- isolated Ge adatom on single-layer WSe2: r2SCAN+rVV10 nearest-neighbour distance to Se at the preferred adsorption site 2.47 Å, height h at the preferred adsorption site, above the top atom of the clean surface 2.43 Å, Bader charge q in the most favorable site 0.13 e, unsigned Hirshfeld spin moment of the adatom in its ground-state adsorption site 1.43 μB